First-principles data

| Compound | Space group | Method | Result |
|---|---|---|---|
| Sr11InP9 | Iba2 | r2SCAN+rVV10 | density-of-states mass of conduction electrons 3.6 m0; N$_c$ at 300 K 1.7e+20 cm^-3; spacing of the two lowest CBs 0.03 eV; hole effective mass m$_h$* 0.56 m0; hole DOS effective mass 0.56 m0; N$_v$ at 300 K 1e+19 cm^-3 |
| Li2VF6 | P42/mnm | r2SCAN+U | density-of-states mass of conduction electrons 13 m0; N$_c$ at 300 K 1.2e+21 cm^-3; separation between the lowest conduction band and the next one of the same spin 0.00 eV; E$_{CBM}$(opposite spin) − E$_{CBM}$ 0.79 eV; hole DOS effective mass 22 m0; N$_v$ at 300 K 2.5e+21 cm^-3 |
| Bi$_2$CdGeO$_6$ | Pbcn | r²SCAN | density-of-states mass of conduction electrons 0.39 m0; N$_c$ at 300 K 6.1e+18 cm^-3; spacing of the two lowest CBs 1.10 eV; hole effective mass m$_h$* 2.8 m0; hole DOS effective mass 3.7 m0; N$_v$ at 300 K 1.8e+20 cm^-3 |
| C$_6$H$_5$BrN$_2$O$_2$ | Pna2$_1$ | r2SCAN+rVV10 | density-of-states mass of conduction electrons 9.5 m0; N$_c$ at 300 K 7.4e+20 cm^-3; spacing of the two lowest CBs 0.00 eV; hole effective mass m$_h$* 4.7 m0; hole DOS effective mass 7.1 m0; N$_v$ at 300 K 4.8e+20 cm^-3 |
| K3Mg2CdF9 | P-3m1 | r²SCAN | density-of-states mass of conduction electrons 0.63 m0; N$_c$ at 300 K 1.2e+19 cm^-3; spacing of the two lowest CBs 3.12 eV; hole effective mass m$_h$* 7.8 m0; hole DOS effective mass 16 m0; N$_v$ at 300 K 1.7e+21 cm^-3 |
| Rb$_3$KCu$_2$F$_9$ | P$\bar{3}$m1 | r²SCAN | density-of-states mass of conduction electrons 15 m0; N$_c$ at 300 K 1.4e+21 cm^-3; separation between the lowest conduction band and the next one of the same spin 0.10 eV; hole effective mass m$_h$* 44 m0; hole DOS effective mass 18 m0; N$_v$ at 300 K 1.9e+21 cm^-3 |
| LiLa$_2$AgO$_2$S$_2$ | P$\bar{4}$m2 | r²SCAN | density-of-states mass of conduction electrons 0.45 m0; N$_c$ at 300 K 7.6e+18 cm^-3; spacing of the two lowest CBs 0.36 eV; hole effective mass m$_h$* 0.94 m0; hole DOS effective mass 1.9 m0; N$_v$ at 300 K 6.7e+19 cm^-3 |
| Ba$_7$In$_2$Se$_6$F$_8$ | C2/m | r²SCAN | density-of-states mass of conduction electrons 0.59 m0; N$_c$ at 300 K 1.1e+19 cm^-3; spacing of the two lowest CBs 0.47 eV; hole effective mass m$_h$* 1.5 m0; hole DOS effective mass 2.5 m0; N$_v$ at 300 K 1e+20 cm^-3 |
| CsRb$_3$K$_2$I$_6$ | C2/m | r2SCAN+rVV10 | density-of-states mass of conduction electrons 0.34 m0; N$_c$ at 300 K 5e+18 cm^-3; spacing of the two lowest CBs 0.57 eV; hole effective mass m$_h$* 2.7 m0; hole DOS effective mass 4.5 m0; N$_v$ at 300 K 2.4e+20 cm^-3 |
| Rb2NaAmCl6 | C2/m | r2SCAN+rVV10 | density-of-states mass of conduction electrons 10 m0; N$_c$ at 300 K 8.5e+20 cm^-3; separation between the lowest conduction band and the next one of the same spin 2.53 eV; hole effective mass m$_h$* 14 m0; hole DOS effective mass 8.7 m0; N$_v$ at 300 K 6.5e+20 cm^-3 |
| Ac2GeF8 | C2 | r²SCAN | density-of-states mass of conduction electrons 2.1 m0; N$_c$ at 300 K 7.8e+19 cm^-3; spacing of the two lowest CBs 1.59 eV; hole effective mass m$_h$* 5.3 m0; hole DOS effective mass 13 m0; N$_v$ at 300 K 1.2e+21 cm^-3 |
| ordered Rb$_{0.5}$Na$_{0.5}$I | R$\bar{3}$m | r2SCAN+rVV10 | density-of-states mass of conduction electrons 0.31 m0; N$_c$ at 300 K 4.4e+18 cm^-3; spacing of the two lowest CBs 1.42 eV; hole effective mass m$_h$* 2.7 m0; hole DOS effective mass 5.0 m0; N$_v$ at 300 K 2.8e+20 cm^-3 |
| Nd$_4$PdO$_7$ | P$\bar{1}$ | r²SCAN | density-of-states mass of conduction electrons 3.2 m0; N$_c$ at 300 K 1.4e+20 cm^-3; spacing of the two lowest CBs 1.70 eV; hole effective mass m$_h$* 12 m0; hole DOS effective mass 8.9 m0; N$_v$ at 300 K 6.6e+20 cm^-3 |
| Cs2NaLi3As2 | Pm | r2SCAN+rVV10 | density-of-states mass of conduction electrons 0.24 m0; N$_c$ at 300 K 2.9e+18 cm^-3; spacing of the two lowest CBs 0.56 eV; hole effective mass m$_h$* 0.73 m0; hole DOS effective mass 1.9 m0; N$_v$ at 300 K 6.6e+19 cm^-3 |
| FeBeSi | Fdd2 | r²SCAN | density-of-states mass of conduction electrons 5.4 m0; N$_c$ at 300 K 3.2e+20 cm^-3; spacing of the two lowest CBs 0.14 eV; hole effective mass m$_h$* 3.2 m0; hole DOS effective mass 15 m0; N$_v$ at 300 K 1.5e+21 cm^-3 |
| BeCdSn$_2$P$_4$ | I$\bar{4}$ | r²SCAN | density-of-states mass of conduction electrons 0.49 m0; N$_c$ at 300 K 8.7e+18 cm^-3; spacing of the two lowest CBs 0.33 eV; hole effective mass m$_h$* 0.38 m0; hole DOS effective mass 0.90 m0; N$_v$ at 300 K 2.1e+19 cm^-3 |
| phospham | P2$_1$2$_1$2$_1$ | r²SCAN | density-of-states mass of conduction electrons 1.1 m0; N$_c$ at 300 K 3e+19 cm^-3; spacing of the two lowest CBs 0.02 eV; hole effective mass m$_h$* 1.4 m0; hole DOS effective mass 1.5 m0; N$_v$ at 300 K 4.6e+19 cm^-3 |
| C$_{10}$H$_{18}$N$_8$NiO$_2$ | P$\bar{1}$ | r2SCAN+rVV10 | density-of-states mass of conduction electrons 3.4 m0; N$_c$ at 300 K 1.6e+20 cm^-3; spacing of the two lowest CBs 0.72 eV; hole effective mass m$_h$* 6.4 m0; hole DOS effective mass 9.6 m0; N$_v$ at 300 K 7.4e+20 cm^-3 |
| SrOsO$_3$ | C2/m | r²SCAN | density-of-states mass of conduction electrons 3.4 m0; N$_c$ at 300 K 1.6e+20 cm^-3; separation between the lowest conduction band and the next one of the same spin 0.09 eV; hole effective mass m$_h$* 7.7 m0; hole DOS effective mass 8.8 m0; N$_v$ at 300 K 6.6e+20 cm^-3 |
| CoAl2S4 | Fd-3m | r²SCAN | density-of-states mass of conduction electrons 2.0 m0; N$_c$ at 300 K 6.8e+19 cm^-3; separation between the lowest conduction band and the next one of the same spin 0.00 eV; hole effective mass m$_h$* 0.76 m0; hole DOS effective mass 1.1 m0; N$_v$ at 300 K 2.7e+19 cm^-3 |
| Ba$_3$ZrTi$_2$O$_9$ | P$\bar{3}$m1 | r²SCAN | density-of-states mass of conduction electrons 2.7 m0; N$_c$ at 300 K 1.1e+20 cm^-3; spacing of the two lowest CBs 0.00 eV; hole effective mass m$_h$* 2.0 m0; hole DOS effective mass 6.2 m0; N$_v$ at 300 K 3.8e+20 cm^-3 |
| CuScSnSe$_3$ | P2$_1$/m | r²SCAN | density-of-states mass of conduction electrons 1.8 m0; N$_c$ at 300 K 6e+19 cm^-3; spacing of the two lowest CBs 0.00 eV; hole effective mass m$_h$* 1.5 m0; hole DOS effective mass 3.5 m0; N$_v$ at 300 K 1.7e+20 cm^-3 |
| BaPdCl$_4$ | Pbcn | r2SCAN+rVV10 | density-of-states mass of conduction electrons 1.5 m0; N$_c$ at 300 K 4.5e+19 cm^-3; spacing of the two lowest CBs 0.16 eV; hole effective mass m$_h$* 3.3 m0; hole DOS effective mass 5.0 m0; N$_v$ at 300 K 2.8e+20 cm^-3 |
| KTbCu$_2$F$_8$ | I422 | r²SCAN | density-of-states mass of conduction electrons 33 m0; N$_c$ at 300 K 4.7e+21 cm^-3; separation between the lowest conduction band and the next one of the same spin 0.00 eV; hole DOS effective mass 24 m0; N$_v$ at 300 K 3e+21 cm^-3; separation of the two highest valence bands in the VBM spin channel 0.00 eV |